formula, space group, method, result
Sr2Zn7Ga, P-4m2, r2SCAN, intensity reflection coefficient at 450 nm 64 %; intensity reflection coefficient at 550 nm 73 %; intensity reflection coefficient at 633 nm 71 %; intensity reflection coefficient at 650 nm 70 %
C5H2N2O6U, C2/c, r2SCAN, r2SCAN band gap before spin-orbit correction 2.28 eV
hexagonal ZrRh6Ge4, "P-6m2, no. 187", r2SCAN, volume-normalised absorption cross-section of a small spherical particle in water over 400–700 nm 13 μm²/μm³; volume-normalised absorption cross-section of a small spherical particle in water over 700–1350 nm 4.6 μm²/μm³
tetragonal Mn3Ir, "P4/mmm, no. 123", r2SCAN, density of states at the Fermi level 0.37 per eV per atom
Sr6Pt(CN2)2N3, P21212, r2SCAN, slope of Eg versus pressure -10.4 meV/GPa; theoretical hydrostatic deformation potential of the gap (dE_g/dlnV) 0.66 eV; theoretical dE_g^dir/d ln V 0.00 eV; d(log moment)/d(log volume) 0.24; bulk modulus −V(∂P/∂V) 63.5 GPa
Tl6SnBr8, R-3, r2SCAN+rVV10, thallium electric field gradient (Vzz) 2.97 ×10²¹ V/m²; EFG asymmetry parameter η at the Tl site 0.76; tin electric field gradient (Vzz) 0.83 ×10²¹ V/m²; EFG asymmetry parameter η at the Sn site 0.00
TiZnGaAl, Pmmm, r2SCAN, ρλ along the worst axis 14.9 ×10⁻¹⁶ Ω m²
monoclinic SrLa2Co3O9, "C2/c, no. 15", HSE06, max. abs. magnetic moment per Co atom (within atomic spheres) 2.96 μ_B; max. abs. magnetic moment per O atom (within atomic spheres) 0.18 μ_B
monoclinic Zr6CO2N3, "C2/m, no. 12", r2SCAN, second-order elastic constant C46 39.2 GPa
rhombohedral Mg4PtAg2, "R-3m, no. 166", r2SCAN, shear modulus μ 31.9 GPa; Young's modulus of elasticity 82.8 GPa; negative ratio of transverse to axial strain 0.30; density 6.35 g/cc; bulk modulus −V(∂P/∂V) 67.6 GPa; universal elastic anisotropy index 0.07
orthorhombic C5H5AuClOP, "Fdd2, no. 43", r2SCAN+rVV10, energy above the convex hull 246 meV atom⁻¹; cohesive energy of the solid 4.60 eV/atom; density 3.33 g/cc; formation enthalpy with spin-orbit coupling -0.191 eV/atom
hexagonal Pt2PTe2, "P63/mmc, no. 194", r2SCAN+rVV10, formation energy per atom -0.28 eV/atom
rhombohedral GdSc3(BO3)4, "R32, no. 155", HSE06, theoretical bandgap 6.48 eV
monoclinic K2SiH2F4, "C2/m, no. 12", r2SCAN, volume 13.1 Å^3/atom
Sr2EuSe3, P-3m1, r2SCAN+rVV10, real permittivity ε′ at 633 nm 5.3; ε″(633 nm) 0.80
tetragonal FrLaNb2O7, "P4/mmm, no. 123", r2SCAN, in-plane electron effective mass m*ab 0.38 m₀
EuCO2Cl, C2/m, r2SCAN, average atomic basin volume of europium from Bader analysis 18.3 Å3; average atomic basin volume of carbon from Bader analysis 4.8 Å3; average atomic basin volume of oxygen from Bader analysis 13.4 Å3; average atomic basin volume of chlorine from Bader analysis 27.8 Å3
monoclinic Rh5IrIn6, "P2/m, no. 10", r2SCAN, nearest-neighbour Rh–In distance 2.77 Å; nearest-neighbour Ir–In distance 2.78 Å
orthorhombic YCoAl2, "Cmcm, no. 63", r2SCAN, volume 17.6 Å^3/atom
orthorhombic K4OBrCl, "Cmcm, no. 63", r2SCAN+rVV10, average electron effective mass 0.46 m₀
Sc2Hf2O7, C2/m, r2SCAN, occupation n_3d per Sc atom 1.1; Sc 3d-band center vs. VBM (occupied states) -2.15 eV; occupation n_5d per Hf atom 1.8; Hf 5d-band center vs. VBM (occupied states) -2.49 eV; occupation n_2p per O atom 4.9; O 2p-band center vs. VBM (occupied states) -1.70 eV
C18H14OS2, P-1, r2SCAN+SOC, valence-band spin splitting 0.00 meV; valence-band spin-splitting coefficient α 0.00 eV Å; energy separation of the spin-split conduction bands 0.00 meV; SOC-induced spin-splitting parameter α (conduction band) 0.00 eV Å
monoclinic nickel pyrovanadate, "P21/c, no. 14", r2SCAN+U, second-order elastic constant C11 193 GPa; second-order elastic constant C12 73.3 GPa; second-order elastic constant C13 77.1 GPa; second-order elastic constant C22 198 GPa; second-order elastic constant C23 85.2 GPa; second-order elastic constant C33 196 GPa
orthorhombic CoRuIr, "Imm2, no. 44", r2SCAN, net magnetic moment μ 0.46 μB/atom